* Sc₂In₃AlN₆ (scandium indium aluminum nitride) (Pm), under uniaxial strain of +2% in the [100] direction, other dimensions fixed: r2SCAN (remark: doubtful) hole mass (harmonic mean over directions) 0.777 m_e
* AsGa₂P (Pm): GLLB-SC hole mass (harmonic mean over directions) 0.195 m_e
* Y₂O₃ (yttrium oxide) (R3̄c): PBE (remark: doubtful) hole mass (harmonic mean over directions) 2.127 m_e
* Ge3SiO8 (C2/m), -0.8% uniaxial strain along [001]: r2SCAN hole mass (harmonic mean over directions) 1.292 m_e, energy relative to the unstrained cell 0.344 meV/atom, uniaxial stress, positive in tension -1.965 GPa
* AlIn₂Ga₃N₆ (aluminum indium gallium nitride) (Cm), +1.5% [100] uniaxial strain: GLLB-SC hole mass (harmonic mean over directions) 0.442 m_e
* BaBrPPb (Pmm2): r2SCAN (remark: doubtful) hole mass (harmonic mean over directions) 1.109 m_e
* S₃SeZn₄ (P3m1), +1% [112̄0] uniaxial strain: PBEsol hole mass (harmonic mean over directions) 0.367 m_e, energy relative to the unstrained cell 0.487 meV/atom, uniaxial stress, positive in tension 0.869 GPa
* HfTiO₄ (hafnium titanium oxide) (I4̄m2): SCAN hole mass (harmonic mean over directions) 2.463 m_e
* HfTi₃O₈ (hafnium titanium oxide) (Immm), +2.4% isotropic strain within the (001) plane: GFN1-xTB (tight binding) hole mass (harmonic mean over directions) 0.817 m_e, energy relative to the unstrained cell 11.98 meV/atom, mean in-plane stress, positive in tension 7.751 GPa
* Ge₃N₈Si₃ (Imm2): PBEsol+D3 hole mass (harmonic mean over directions) 0.752 m_e
* GaMgN₄SnY (Pm): PBE hole mass (harmonic mean over directions) 2.427 m_e
* C₆Cs₂IrLiN₆ (Fm3̄m), +2.4% isotropic strain within the (001) plane: LDA (remark: doubtful) hole mass (harmonic mean over directions) 1.886 m_e